Q: What does EV93 give for a slab cut parallel to the (010) plane of CaIr2B2 (thickness: approx. 9 Å)?
A: The density of states within about 0.2 eV of the Fermi level is 0.390 states/eV per atom.

Q: What does PBEsol give for the (110) facet of CuAl4 (I4/mmm) (8.0 Å slab) (remark: doubtful)?
A: The density of states within about 0.2 eV of the Fermi level is 0.346 states/eV per atom.

Q: What does LDA give for an atomically thin sheet of RhSb3S8 (R-3m) (1 monolayer)?
A: The density of states within about 0.2 eV of the Fermi level is 0.536 states/eV per atom.

Q: What does HSEsol give for the (001) facet of Pt2AuAg8 (C2/m) (18.3 Å slab)?
A: The density of states within about 0.2 eV of the Fermi level is 0.242 states/eV per atom.